Relaxed structures from a DFT study of Sn on Al's site in Al2O3 (R-3c)

They can include metastable forms and reference structures, such as a clean host or a free molecule. Learned potentials proposed many of the starting structures, and made any amorphous part.

A periodic cell (Al75O114Sn, charge -1), relaxed in HSE06:
190
Lattice="4.7596 10.9917 -4.3321 7.1393 -9.6178 -4.3321 -11.8989 -1.374 -4.3321" pbc="T T T"
Al -0.007 0.001 -11.072
Al -0.01 -2.74 -10.586
Al -2.382 1.361 -10.586
Al 2.378 1.365 -10.59
O -3.112 -5.389 -9.754
O -0.916 -4.142 -9.78
O -3.099 -2.865 -9.76
O 1.647 -2.855 -9.754
O -0.729 -1.251 -9.76
O 4.034 -1.252 -9.751
O -3.312 -0.006 -9.76
O 1.463 -0.001 -9.754
O 6.222 0.004 -9.757
O -0.714 1.278 -9.78
O -3.111 2.853 -9.754
O 4.033 1.263 -9.749
O 1.652 2.832 -9.74
O -0.931 4.115 -9.749
O -3.138 5.359 -9.742
Al -4.76 -5.503 -8.905
Al 0 -5.489 -8.91
Al 2.386 -1.371 -8.905
Al 7.14 -1.372 -8.907
Al -0.006 2.744 -8.91
Al 4.759 2.744 -8.902
Al -4.766 2.751 -8.905
Al -2.44 6.851 -8.905
Al -2.38 -1.374 -8.83
Al -4.761 -8.249 -8.422
Al -2.377 -4.126 -8.436
Al 2.388 -4.115 -8.425
Al -4.764 0 -8.436
Al 0.003 0.004 -8.436
Al 4.765 0.001 -8.422
Al 9.519 0 -8.438
Al -2.389 4.125 -8.425
Al 2.373 4.087 -8.423
Al -4.773 8.256 -8.418
O -1.57 -2.684 -7.668
O -3.919 -1.42 -7.668
O -1.65 -0.018 -7.668
O -3.837 -9.622 -7.588
O -6.413 -8.363 -7.589
O -1.661 -8.356 -7.578
O -4.036 -6.775 -7.58
O 0.719 -6.752 -7.574
O -6.226 -5.519 -7.596
O -1.464 -5.502 -7.578
O 3.306 -5.477 -7.563
O -4.052 -4.269 -7.612
O 0.742 -4.249 -7.591
O 5.502 -4.226 -7.583
O -6.43 -2.641 -7.591
O 3.133 -2.633 -7.596
O 7.875 -2.632 -7.586
O 0.963 -1.375 -7.612
O 5.69 -1.373 -7.589
O 10.441 -1.372 -7.595
O -6.412 -0.103 -7.578
O 3.126 -0.108 -7.58
O 7.87 -0.113 -7.595
O -4.051 1.521 -7.612
O 0.737 1.483 -7.578
O 5.492 1.488 -7.588
O 10.247 1.484 -7.595
O 3.307 2.739 -7.578
O 8.062 2.739 -7.586
O -6.229 2.76 -7.581
O -1.451 2.767 -7.591
O -4.046 4.029 -7.596
O 0.728 3.998 -7.574
O 5.485 4.008 -7.576
O -6.416 5.613 -7.589
O -1.669 5.601 -7.563
O 3.106 5.586 -7.581
O -3.851 6.877 -7.583
O -6.418 8.136 -7.586
O -1.669 8.128 -7.574
O -4.03 9.733 -7.576
O 0.907 6.835 -7.522
Al -4.788 -2.783 -6.77
Al 0.045 -2.755 -6.77
Al -2.396 1.416 -6.77
Al -7.141 -6.882 -6.738
Al -2.392 -6.876 -6.734
Al 2.37 -6.85 -6.721
Al 4.771 -2.743 -6.738
Al 9.523 -2.742 -6.74
Al -7.139 1.387 -6.734
Al 2.391 1.366 -6.734
Al 7.142 1.367 -6.74
Al -4.769 5.503 -6.738
Al -0.013 5.477 -6.721
Al 4.756 5.492 -6.735
Al -2.381 9.622 -6.735
Al 2.385 -9.604 -6.253
Al -0.007 -5.496 -6.259
Al 4.768 -5.502 -6.257
Al -7.136 -1.368 -6.259
Al 7.152 -1.37 -6.254
Al 0.004 2.742 -6.259
Al -9.525 2.753 -6.258
Al 4.768 2.751 -6.257
Al -2.379 6.88 -6.257
Al 2.365 6.867 -6.253
Al 7.13 6.865 -6.257
Al -4.777 -5.494 -6.248
Al 2.386 -1.391 -6.248
Al -4.748 2.761 -6.248
Sn -2.38 -1.375 -5.838
O 4.036 -9.731 -5.428
O 1.645 -8.136 -5.398
O 6.412 -8.139 -5.425
O -0.921 -6.879 -5.412
O 3.84 -6.866 -5.405
O -3.117 -5.682 -5.404
O 1.648 -5.628 -5.408
O 6.418 -5.616 -5.419
O -5.635 -4.071 -5.44
O -0.726 -4.007 -5.419
O 4.067 -4.024 -5.41
O -3.537 -3.141 -5.404
O 1.583 -2.845 -5.44
O -8.078 -2.735 -5.408
O 6.224 -2.747 -5.422
O -10.248 -1.478 -5.398
O -5.486 -1.49 -5.419
O -0.271 -1.493 -5.404
O 4.041 -1.491 -5.417
O -7.876 0.115 -5.412
O 1.72 0.141 -5.404
O 6.39 0.116 -5.448
O -3.331 0.511 -5.404
O -10.441 1.371 -5.417
O -5.742 1.418 -5.404
O -0.927 1.374 -5.419
O 3.861 1.388 -5.408
O -7.892 2.649 -5.408
O 1.658 2.641 -5.412
O 6.408 2.641 -5.422
O -3.087 2.793 -5.44
O -5.489 4.245 -5.417
O -0.709 4.241 -5.408
O 4.029 4.234 -5.417
O -3.308 5.534 -5.41
O 1.464 5.492 -5.398
O 6.206 5.493 -5.419
O -0.734 6.758 -5.405
O 4.025 6.76 -5.425
O 1.65 8.361 -5.428
O 6.413 8.351 -5.405
O 3.833 9.614 -5.428
Al 4.762 -8.246 -4.575
Al -2.379 -4.206 -4.554
Al 2.426 -4.165 -4.573
Al -9.522 0.002 -4.57
Al -4.832 0.041 -4.554
Al 0.073 0.042 -4.554
Al 4.766 -0.004 -4.578
Al 2.384 4.123 -4.57
Al -2.366 4.183 -4.573
Al 4.757 8.243 -4.575
Al 2.376 -6.888 -4.086
Al -4.801 -2.818 -4.097
Al 4.762 -2.758 -4.093
Al 0.081 -2.749 -4.097
Al -7.166 1.397 -4.091
Al -2.419 1.445 -4.097
Al 2.414 1.385 -4.091
Al 0.017 5.501 -4.086
Al 4.756 5.499 -4.09
O 3.109 -5.401 -3.251
O -1.643 -2.865 -3.286
O -4.039 -1.267 -3.286
O -1.457 0.009 -3.285
O 3.105 5.386 -3.256
O 0.935 -4.136 -3.242
O 3.124 -2.873 -3.231
O 0.767 -1.258 -3.19
O -6.234 0.013 -3.249
O 3.312 0.005 -3.242
O -4.053 1.292 -3.19
O 0.749 1.27 -3.249
O -1.645 2.877 -3.242
O 3.114 2.868 -3.246
O 0.925 4.119 -3.244
Al -2.38 -1.374 -2.441
Al 2.403 -1.376 -2.389
Al 0.004 2.746 -2.403
Al 0.01 -0.012 -1.921

A periodic cell (Al75O114Sn, charge +1), relaxed in HSE06:
190
Lattice="4.7596 10.9917 -4.3321 7.1393 -9.6178 -4.3321 -11.8989 -1.374 -4.3321" pbc="T T T"
Al 0.002 0.002 -11.086
Al 0.007 -2.754 -10.599
Al -2.378 1.383 -10.599
Al 2.381 1.372 -10.589
O -0.922 -4.126 -9.754
O -3.108 -2.866 -9.761
O -0.723 -1.259 -9.761
O -3.308 0.003 -9.761
O 6.219 0 -9.751
O -0.725 1.265 -9.754
O -0.925 4.121 -9.752
O -3.113 5.382 -9.75
O -3.112 -5.384 -9.748
O 1.652 -2.86 -9.75
O 4.033 -1.261 -9.747
O 1.46 -0.003 -9.748
O 4.031 1.261 -9.745
O -3.108 2.86 -9.75
O 1.651 2.853 -9.745
Al -2.38 -1.374 -8.997
Al -4.767 -5.5 -8.909
Al 0.004 -5.498 -8.91
Al 2.387 -1.379 -8.909
Al 7.137 -1.376 -8.908
Al 4.76 2.745 -8.902
Al -4.759 2.756 -8.909
Al 0 2.753 -8.91
Al -2.398 6.867 -8.905
Al -4.759 -8.243 -8.422
Al -2.382 -4.149 -8.446
Al 2.394 -4.127 -8.435
Al -4.782 0.016 -8.446
Al 0.025 0.011 -8.446
Al 4.759 0 -8.422
Al 9.519 0 -8.425
Al -2.382 4.137 -8.435
Al 2.379 4.1 -8.42
Al -4.761 8.248 -8.421
O -3.837 -9.617 -7.583
O -6.411 -8.356 -7.585
O -1.657 -8.355 -7.578
O -4.032 -6.758 -7.58
O 0.724 -6.76 -7.578
O -6.218 -5.496 -7.586
O -1.457 -5.497 -7.579
O 3.307 -5.496 -7.582
O 0.748 -4.255 -7.59
O -4.031 -4.236 -7.583
O 5.491 -4.233 -7.584
O -1.592 -2.658 -7.627
O -6.439 -2.642 -7.59
O 3.109 -2.637 -7.586
O 7.868 -2.635 -7.586
O -3.885 -1.414 -7.627
O 0.924 -1.373 -7.583
O 5.682 -1.374 -7.585
O 10.442 -1.373 -7.585
O -6.411 -0.111 -7.579
O -1.661 -0.05 -7.627
O 3.109 -0.113 -7.58
O 7.869 -0.113 -7.585
O -4.032 1.487 -7.583
O 0.73 1.486 -7.579
O 5.488 1.485 -7.583
O 10.247 1.486 -7.585
O -6.216 2.749 -7.58
O 3.305 2.742 -7.578
O 8.063 2.747 -7.586
O -1.448 2.776 -7.59
O -4.03 4.011 -7.586
O 0.733 4.007 -7.578
O 5.488 4.008 -7.578
O -6.41 5.608 -7.585
O -1.653 5.612 -7.582
O 3.111 5.597 -7.577
O -3.839 6.872 -7.584
O 0.922 6.857 -7.565
O -6.412 8.132 -7.586
O -1.66 8.134 -7.578
O -4.032 9.731 -7.578
Al -4.84 -2.8 -6.754
Al 0.085 -2.792 -6.754
Al 9.521 -2.75 -6.754
Al 7.137 1.374 -6.754
Al -2.384 1.469 -6.754
Al -7.141 -6.87 -6.746
Al -2.383 -6.874 -6.736
Al 2.376 -6.862 -6.732
Al 4.761 -2.75 -6.746
Al -7.141 1.379 -6.736
Al 2.385 1.373 -6.736
Al -4.758 5.497 -6.746
Al -0.005 5.488 -6.732
Al 4.763 5.489 -6.731
Al -2.387 9.619 -6.731
Al -4.76 -5.511 -6.257
Al -0.004 -5.511 -6.257
Al 4.76 -5.497 -6.257
Al -7.15 -1.363 -6.257
Al 2.394 -1.367 -6.257
Al 7.131 -1.377 -6.267
Al -9.521 2.748 -6.257
Al 4.761 2.749 -6.257
Al -4.772 2.757 -6.257
Al 0.015 2.752 -6.257
Al -2.379 6.871 -6.257
Al 7.138 6.87 -6.257
Al 2.38 -9.611 -6.24
Sn -2.38 -1.374 -6.201
Al 2.374 6.866 -6.24
O 4.033 -9.731 -5.42
O 1.648 -8.131 -5.409
O 6.41 -8.134 -5.419
O -0.925 -6.873 -5.411
O 3.836 -6.868 -5.415
O -3.11 -5.625 -5.409
O 1.647 -5.61 -5.414
O 6.41 -5.61 -5.415
O -5.514 -4.024 -5.42
O -0.728 -3.998 -5.424
O 4.035 -4.013 -5.418
O -3.361 -2.867 -5.38
O 1.483 -2.763 -5.42
O -8.062 -2.743 -5.414
O 6.216 -2.748 -5.418
O -10.245 -1.483 -5.409
O -5.477 -1.492 -5.424
O -0.596 -1.477 -5.381
O 4.033 -1.488 -5.42
O -7.869 0.116 -5.411
O 1.667 0.119 -5.409
O 6.407 0.114 -5.422
O -3.182 0.222 -5.381
O -10.442 1.375 -5.413
O -5.696 1.384 -5.409
O -0.933 1.368 -5.424
O 3.843 1.377 -5.413
O -7.874 2.64 -5.413
O 1.656 2.635 -5.411
O 6.412 2.639 -5.416
O -3.107 2.665 -5.42
O -5.488 4.237 -5.42
O -0.724 4.231 -5.414
O 4.032 4.234 -5.413
O -3.301 5.5 -5.418
O 1.458 5.493 -5.409
O 6.215 5.497 -5.415
O -0.729 6.756 -5.415
O 4.029 6.76 -5.419
O 1.651 8.358 -5.42
O 6.413 8.356 -5.415
O 3.835 9.616 -5.42
Al 4.759 -8.241 -4.576
Al 2.392 -4.136 -4.572
Al -9.522 0.001 -4.57
Al 4.756 -0.003 -4.578
Al -2.373 4.139 -4.572
Al 2.383 4.123 -4.57
Al 4.762 8.243 -4.576
Al -2.362 -4.185 -4.533
Al -4.822 0.016 -4.533
Al 0.046 0.046 -4.533
Al 2.378 -6.874 -4.089
Al -4.783 -2.77 -4.064
Al 0.032 -2.758 -4.064
Al 4.748 -2.758 -4.103
Al -7.158 1.386 -4.088
Al -2.387 1.406 -4.064
Al 2.4 1.384 -4.088
Al 0.005 5.496 -4.089
Al 4.76 5.495 -4.09
O 3.108 -5.387 -3.251
O -1.65 -2.855 -3.269
O 3.106 -2.864 -3.25
O -4.027 -1.265 -3.269
O -1.461 -0.002 -3.269
O 3.11 5.384 -3.251
O 0.925 -4.131 -3.246
O 0.74 -1.257 -3.232
O -6.227 0.003 -3.245
O 3.303 0.005 -3.246
O -4.041 1.269 -3.232
O 0.737 1.269 -3.245
O -1.645 2.867 -3.246
O 3.112 2.864 -3.246
O 0.925 4.122 -3.246
Al -2.38 -1.374 -2.4
Al 2.389 -1.374 -2.4
Al 0.005 2.754 -2.399
Al 0.006 -0.003 -1.908

A periodic cell (Al75O114Sn, charge +1), relaxed in HSE06:
190
Lattice="4.7596 10.9917 -4.3321 7.1393 -9.6178 -4.3321 -11.8989 -1.374 -4.3321" pbc="T T T"
Al 0.002 0.002 -11.085
Al 0.007 -2.754 -10.598
Al -2.378 1.382 -10.598
Al 2.381 1.372 -10.588
O -0.922 -4.127 -9.753
O -3.108 -2.866 -9.76
O -0.723 -1.259 -9.76
O -3.308 0.003 -9.76
O 6.22 0 -9.751
O -0.725 1.265 -9.753
O -0.925 4.121 -9.751
O -3.112 -5.385 -9.748
O 1.652 -2.861 -9.749
O 4.034 -1.261 -9.746
O 1.46 -0.003 -9.748
O 4.031 1.261 -9.745
O -3.108 2.86 -9.749
O 1.651 2.853 -9.744
O -3.112 5.382 -9.749
Al -2.379 -1.374 -8.997
Al -4.767 -5.5 -8.908
Al 0.005 -5.498 -8.909
Al 2.387 -1.379 -8.908
Al 7.138 -1.376 -8.908
Al 4.76 2.745 -8.901
Al -4.758 2.756 -8.908
Al 0 2.752 -8.909
Al -2.397 6.867 -8.904
Al -4.759 -8.244 -8.421
Al -2.382 -4.149 -8.445
Al 2.395 -4.128 -8.435
Al -4.781 0.016 -8.445
Al 0.025 0.011 -8.445
Al 4.759 0 -8.421
Al 9.52 0 -8.424
Al -2.382 4.137 -8.435
Al 2.379 4.099 -8.419
Al -4.761 8.248 -8.42
O -3.837 -9.617 -7.582
O -6.411 -8.356 -7.584
O -1.657 -8.355 -7.577
O -4.032 -6.758 -7.579
O 0.724 -6.76 -7.577
O -6.218 -5.496 -7.586
O -1.457 -5.497 -7.578
O 3.307 -5.497 -7.581
O 0.749 -4.255 -7.59
O -4.031 -4.236 -7.582
O 5.491 -4.233 -7.583
O -1.592 -2.658 -7.627
O -6.439 -2.642 -7.59
O 3.109 -2.637 -7.586
O 7.869 -2.635 -7.585
O -3.885 -1.414 -7.627
O 0.925 -1.373 -7.582
O 5.683 -1.374 -7.584
O 10.442 -1.374 -7.584
O -6.411 -0.112 -7.578
O -1.661 -0.051 -7.627
O 3.11 -0.113 -7.579
O 7.869 -0.113 -7.584
O -4.032 1.487 -7.582
O 0.73 1.486 -7.578
O 5.488 1.485 -7.582
O 10.247 1.486 -7.584
O -6.216 2.749 -7.579
O 3.305 2.742 -7.577
O 8.063 2.747 -7.585
O -1.448 2.775 -7.59
O -4.03 4.011 -7.586
O 0.733 4.007 -7.577
O 5.488 4.007 -7.577
O -6.41 5.608 -7.584
O -1.653 5.612 -7.581
O 3.111 5.597 -7.577
O -3.839 6.871 -7.583
O 0.922 6.857 -7.564
O -6.411 8.131 -7.585
O -1.66 8.134 -7.577
O -4.032 9.731 -7.577
Al -4.839 -2.8 -6.753
Al 0.085 -2.792 -6.753
Al 9.521 -2.751 -6.753
Al 7.137 1.374 -6.753
Al -2.384 1.469 -6.753
Al -7.141 -6.87 -6.745
Al -2.383 -6.874 -6.735
Al 2.376 -6.862 -6.732
Al 4.761 -2.75 -6.745
Al -7.14 1.379 -6.735
Al 2.385 1.373 -6.735
Al -4.758 5.497 -6.745
Al -0.004 5.488 -6.732
Al 4.763 5.488 -6.73
Al -2.387 9.619 -6.73
Al -4.76 -5.511 -6.256
Al -0.004 -5.511 -6.256
Al 4.761 -5.497 -6.256
Al -7.15 -1.363 -6.256
Al 2.394 -1.367 -6.256
Al 7.131 -1.377 -6.266
Al -9.52 2.748 -6.256
Al 4.761 2.749 -6.256
Al -4.772 2.756 -6.256
Al 0.015 2.751 -6.256
Al -2.379 6.871 -6.256
Al 7.139 6.87 -6.256
Al 2.38 -9.611 -6.239
Sn -2.379 -1.374 -6.2
Al 2.374 6.866 -6.239
O 4.034 -9.731 -5.419
O 1.648 -8.131 -5.408
O 6.41 -8.134 -5.418
O -0.925 -6.873 -5.41
O 3.836 -6.868 -5.415
O -3.11 -5.625 -5.409
O 1.647 -5.611 -5.414
O 6.411 -5.61 -5.414
O -5.514 -4.024 -5.42
O -0.728 -3.998 -5.423
O 4.035 -4.013 -5.417
O -3.361 -2.867 -5.38
O 1.483 -2.764 -5.42
O -8.062 -2.743 -5.414
O 6.217 -2.748 -5.417
O -10.245 -1.484 -5.408
O -5.477 -1.492 -5.423
O -0.596 -1.477 -5.38
O 4.033 -1.488 -5.419
O -7.869 0.116 -5.41
O 1.668 0.119 -5.409
O 6.407 0.114 -5.421
O -3.182 0.222 -5.38
O -10.442 1.375 -5.413
O -5.696 1.384 -5.409
O -0.933 1.368 -5.423
O 3.844 1.377 -5.412
O -7.873 2.64 -5.412
O 1.656 2.635 -5.41
O 6.413 2.639 -5.416
O -3.107 2.665 -5.42
O -5.487 4.236 -5.419
O -0.724 4.231 -5.414
O 4.033 4.234 -5.413
O -3.301 5.5 -5.417
O 1.459 5.492 -5.408
O 6.215 5.497 -5.414
O -0.729 6.756 -5.415
O 4.03 6.76 -5.418
O 1.651 8.358 -5.419
O 6.413 8.356 -5.415
O 3.836 9.616 -5.419
Al 4.759 -8.241 -4.576
Al 2.392 -4.136 -4.572
Al -9.521 0.001 -4.569
Al 4.756 -0.003 -4.577
Al -2.373 4.139 -4.572
Al 2.383 4.123 -4.569
Al 4.763 8.243 -4.576
Al -2.362 -4.185 -4.532
Al -4.822 0.016 -4.532
Al 0.046 0.046 -4.532
Al 2.378 -6.874 -4.088
Al -4.783 -2.77 -4.064
Al 0.032 -2.758 -4.064
Al 4.748 -2.758 -4.102
Al -7.158 1.386 -4.087
Al -2.387 1.406 -4.064
Al 2.4 1.384 -4.087
Al 0.005 5.495 -4.088
Al 4.76 5.495 -4.089
O 3.108 -5.387 -3.251
O -1.65 -2.856 -3.268
O -4.027 -1.265 -3.268
O -1.461 -0.002 -3.268
O 3.11 5.384 -3.25
O 0.926 -4.131 -3.245
O 3.106 -2.864 -3.249
O 0.741 -1.257 -3.232
O -6.227 0.003 -3.244
O 3.304 0.005 -3.245
O -4.041 1.269 -3.232
O 0.737 1.269 -3.244
O -1.644 2.867 -3.245
O 3.112 2.864 -3.245
O 0.925 4.122 -3.245
Al -2.379 -1.374 -2.399
Al 2.389 -1.374 -2.4
Al 0.005 2.754 -2.398
Al 0.007 -0.003 -1.907
